Fe₃VNb₂ (P6₃/mmc) by DFT-r2SCAN → shear modulus 92.2 GPa, E 238 GPa, Poisson ratio 0.29, crystallographic density Dx 8.04 g/cc, K 188 GPa, universal anisotropy 0.15
hexagonal TlNiF3 (P63/mmc) by r2SCAN+U → shear modulus 31.2 GPa, E 82.2 GPa, Poisson ratio 0.32, crystallographic density Dx 7.49 g/cc, K 74.5 GPa, universal anisotropy 0.03
BaPdCuSb2 (P4/nmm) by DFT-r2SCAN → shear modulus 28.9 GPa, E 76.2 GPa, Poisson ratio 0.32, crystallographic density Dx 7.57 g/cc, K 69.8 GPa, universal anisotropy 0.06
Pt₉NiSc₂ (P4/mmm) by DFT-r2SCAN → shear modulus 90.1 GPa, E 238 GPa, Poisson ratio 0.32, crystallographic density Dx 17.2 g/cc, K 224 GPa, universal anisotropy 0.30
NiCoSe4 (P2/m) by r2SCAN+rVV10 → shear modulus 26.5 GPa, E 69.9 GPa, Poisson ratio 0.32, crystallographic density Dx 6.72 g/cc, K 55.1 GPa, universal anisotropy 2.5
MnVTa (Imma) by DFT-r2SCAN → shear modulus 100 GPa, E 255 GPa, Poisson ratio 0.27, crystallographic density Dx 11.2 g/cc, K 189 GPa, universal anisotropy 0.13
Ir₂Rh₃Y₂B₄ (Fmmm) by DFT-r2SCAN → shear modulus 104 GPa, E 269 GPa, Poisson ratio 0.29, crystallographic density Dx 10.1 g/cc, K 208 GPa, universal anisotropy 0.29
IrFe₄Zr (F-43m) by DFT-r2SCAN → shear modulus 87.0 GPa, E 225 GPa, Poisson ratio 0.29, crystallographic density Dx 10.3 g/cc, K 183 GPa, universal anisotropy 0.07
Rh₄Ni₂Sc₂C (I4/mmm) by DFT-r2SCAN → shear modulus 86.8 GPa, E 228 GPa, Poisson ratio 0.31, crystallographic density Dx 8.84 g/cc, K 204 GPa, universal anisotropy 0.27
WMo2NiB3 (Cmcm) by DFT-r2SCAN → shear modulus 205 GPa, E 510 GPa, Poisson ratio 0.24, crystallographic density Dx 10.8 g/cc, K 329 GPa, universal anisotropy 0.12
AlMgSi (Pnma) by DFT-r2SCAN → shear modulus 36.1 GPa, E 93.1 GPa, Poisson ratio 0.29, crystallographic density Dx 2.51 g/cc, K 73.9 GPa, universal anisotropy 0.27
CrBa₂N₃ (P-1) by DFT-r2SCAN → shear modulus 35.5 GPa, E 93.1 GPa, Poisson ratio 0.31, crystallographic density Dx 5.68 g/cc, K 80.1 GPa, universal anisotropy 0.90
Sc₈As₄PS₃ (R-3m) by DFT-r2SCAN → shear modulus 67.5 GPa, E 164 GPa, Poisson ratio 0.22, crystallographic density Dx 4.24 g/cc, K 96.9 GPa, universal anisotropy 0.33
Heusler InAg₂Y by DFT-r2SCAN → shear modulus 26.8 GPa, E 72.9 GPa, Poisson ratio 0.36, crystallographic density Dx 8.29 g/cc, K 85.5 GPa, universal anisotropy 2.3
In₃Pd₁₂W (P4/mmm) by DFT-r2SCAN → shear modulus 66.2 GPa, E 176 GPa, Poisson ratio 0.33, crystallographic density Dx 11.9 g/cc, K 173 GPa, universal anisotropy 0.51
IrY₃O₆ (R-3) by DFT-r2SCAN → shear modulus 37.0 GPa, E 99.2 GPa, Poisson ratio 0.34, crystallographic density Dx 6.83 g/cc, K 46.6 GPa, universal anisotropy 14
BaAs₂O₆ (P6₃/mcm) by DFT-r2SCAN → shear modulus 56.7 GPa, E 147 GPa, Poisson ratio 0.29, crystallographic density Dx 5.23 g/cc, K 114 GPa, universal anisotropy 0.73
YPt3P (P4mm) by DFT-r2SCAN → shear modulus 71.8 GPa, E 190 GPa, Poisson ratio 0.33, crystallographic density Dx 13.5 g/cc, K 183 GPa, universal anisotropy 0.20
InCu₂Zr₂ (P4₂/mnm) by DFT-r2SCAN → shear modulus 64.6 GPa, E 165 GPa, Poisson ratio 0.28, crystallographic density Dx 7.90 g/cc, K 123 GPa, universal anisotropy 0.17
La2Ni3RuGa4 (P-4m2) by DFT-r2SCAN → shear modulus 38.7 GPa, E 104 GPa, Poisson ratio 0.34, crystallographic density Dx 7.85 g/cc, K 112 GPa, universal anisotropy 0.11
Zr2IrAu (Amm2) by DFT-r2SCAN → shear modulus 51.0 GPa, E 139 GPa, Poisson ratio 0.36, crystallographic density Dx 12.3 g/cc, K 158 GPa, universal anisotropy 2.5
CsRu2As2 (I4/mmm) by DFT-r2SCAN → shear modulus 23.4 GPa, E 59.4 GPa, Poisson ratio 0.27, crystallographic density Dx 6.61 g/cc, K 43.1 GPa, universal anisotropy 1.4
C₁₂H₂₂BN (P2₁) by r2SCAN+rVV10 → shear modulus 6.5 GPa, E 16.5 GPa, Poisson ratio 0.26, crystallographic density Dx 1.21 g/cc, K 11.4 GPa, universal anisotropy 0.59
Mn4Co3Pt (Pmmm) by DFT-r2SCAN → shear modulus 98.3 GPa, E 252 GPa, Poisson ratio 0.28, crystallographic density Dx 9.86 g/cc, K 194 GPa, universal anisotropy 0.43
ZnGaCr4S8 (F-43m) by DFT-r2SCAN → shear modulus 43.6 GPa, E 112 GPa, Poisson ratio 0.28, crystallographic density Dx 3.96 g/cc, K 86.3 GPa, universal anisotropy 0.22
SnIrRuSc (F-43m) by DFT-r2SCAN → shear modulus 109 GPa, E 276 GPa, Poisson ratio 0.27, crystallographic density Dx 11.7 g/cc, K 198 GPa, universal anisotropy 0.03
RhY₂La (Pnma) by DFT-r2SCAN → shear modulus 20.3 GPa, E 53.8 GPa, Poisson ratio 0.33, crystallographic density Dx 6.05 g/cc, K 50.6 GPa, universal anisotropy 0.51
HoCu4Cd (F-43m) by DFT-r2SCAN → shear modulus 55.2 GPa, E 143 GPa, Poisson ratio 0.30, crystallographic density Dx 9.77 g/cc, K 117 GPa, universal anisotropy 0.13
C12H18N4O6U (P-1) by r2SCAN+rVV10 → shear modulus 6.6 GPa, E 17.3 GPa, Poisson ratio 0.31, crystallographic density Dx 2.37 g/cc, K 14.2 GPa, universal anisotropy 2.3
AlGaMo₄C₂ (P-6m2) by DFT-r2SCAN → shear modulus 114 GPa, E 289 GPa, Poisson ratio 0.26, crystallographic density Dx 7.92 g/cc, K 201 GPa, universal anisotropy 0.34
Au₂KRb₃As₂ (Pm) by r2SCAN+rVV10 → shear modulus 10.0 GPa, E 26.2 GPa, Poisson ratio 0.31, crystallographic density Dx 5.61 g/cc, K 22.3 GPa, universal anisotropy 2.0
NbScMg₂N₄ (P2/m) by DFT-r2SCAN → shear modulus 147 GPa, E 353 GPa, Poisson ratio 0.20, crystallographic density Dx 4.71 g/cc, K 197 GPa, universal anisotropy 0.43